Calculations on tetragonal SnGeS4 (I-4, tetragonal) with PET-OMAD-S (machine-learned potential) yield a lowest q = 0 optical phonon frequency ν_opt (minus sign if imaginary) of 76.48 cm⁻¹.

Calculations on TiCrCN (R3m) with PBE (remark: not the ground state; doubtful) yield a highest spin moment of any atom of 1.759 μ_B.

Calculations on trigonal CdHgSSe (P3m1, trigonal) with PET-OMat-S (machine-learned potential) yield an average volume per atom of 28.5 Å³ per atom.

Calculations on tetragonal InPS4 (I-4, tetragonal) with RPBE yield an electron band mass of 0.46 m₀.

With PBE, we obtain for monoclinic Au2PTe3I2 (Pm, monoclinic) a near-Fermi-level density of states (DOS, window half-width ≈ 0.2 eV) of 0.338 states/eV per atom.

With LDA, we obtain for trigonal Cs2PtC2 (P-3m1, trigonal) a lowest q = 0 optical phonon frequency ν_opt (minus sign if imaginary) of 30.26 cm⁻¹.

Calculations on orthorhombic Sn2ZrTiO6 (Pmm2, orthorhombic) with HSE06 yield a calculated energy gap of 2.35 eV.

Calculations on rhombohedral InScZnO4 (R3m, rhombohedral) ((0001) biaxial strain, ε = +2%) with LDA (remark: doubtful) yield a harmonic average of the effective mass of holes over crystal directions of 0.715 m₀ and an elastic strain energy of 9.428 meV atom⁻¹.

Calculations on TiTaW2Mo4 (R-3m) with EAM (force field) yield an average volume per atom of 16.2 Å³ per atom.

Calculations on Be (P63/mmc) with r2SCAN+rVV10 yield a near-Fermi-level density of states (DOS, window half-width ≈ 0.2 eV) of 0.055 states/eV per atom, a Drude plasma energy ħω_p averaged over directions of 5.943 eV, an intraband plasma frequency ωp (E ∥ ab) of 6.388 eV, an unscreened plasma frequency along c of 4.934 eV, a directionally averaged resistivity–mean free path product of 18.82 10⁻¹⁶ Ω m² and an in-plane ρλ product of 16.68 10⁻¹⁶ Ω m².

Calculations on monoclinic Bi2FeAlO6 (C2/m, monoclinic) with SevenNet-0 (machine-learned potential) yield a polycrystalline shear modulus in the Voigt-Reuss-Hill approximation of 59.44 GPa, an E_VRH of 152.8 GPa, a νH of 0.285, a longitudinal sound speed in the polycrystalline material of 4.900 km s⁻¹, a vt (polycrystal) of 2.685 km s⁻¹ and a Debye temperature ΘD from the average sound velocity of 389.1 K.

With PBE+D3, we obtain for orthorhombic SrAl3Ga (Cmme, orthorhombic) a near-Fermi-level density of states (DOS, window half-width ≈ 0.4 eV) of 0.259 states/eV per atom and a ΔE vs. I-4m2 order of -2.799 meV atom⁻¹.